* AlSi₃C₃N (#156), (10-10) surface: r2SCAN (remark: may be polar) specific surface energy 2.67 J/m2
* NiSO₄ (#62), (021) surface: r2SCAN+U specific surface energy 0.62 J/m2
* Cs₂NbVS₅ (#8), (310) surface: r2SCAN specific surface energy 0.25 J/m2
* VN (#194), (20-23) surface: r2SCAN specific surface energy 3.02 J/m2
* Li₂Pb₂S₃ (#12), (20-1) surface: r2SCAN specific surface energy 0.23 J/m2
* NiBe (P213), (100) surface, no spin: r2SCAN specific surface energy 2.43 J/m2
* RbAu (P63/mmc), (0001) surface: r2SCAN specific surface energy 0.20 J/m2
* ZnInSbPo (R3m), (0001) surface: r2SCAN+rVV10 specific surface energy 0.22 J/m2
* Be₂ZnP₂ (#115), (101) surface: r2SCAN specific surface energy 0.67 J/m2
* Li₅BO₄ (#59), (031) surface: r2SCAN specific surface energy 0.79 J/m2
* Sc2O2Te (P63/mmc), (10-10) surface: r2SCAN+rVV10 specific surface energy 0.65 J/m2
* Hf₄Os₃Au (#229), (211) surface: r2SCAN specific surface energy 2.31 J/m2
* Hg₃As₄O₁₂Cl₂ (#148), (0001) surface: r2SCAN+rVV10 specific surface energy 0.06 J/m2
* Cd₄TlBiAs₄ (#10), (001) surface: r2SCAN+rVV10 specific surface energy 0.51 J/m2
* Cr₂IrO₆ (#136), (211) surface: r2SCAN specific surface energy 1.56 J/m2
* NH₄Cu₂F₅·NH₃ (#9), (010) surface: r2SCAN+rVV10 specific surface energy 0.47 J/m2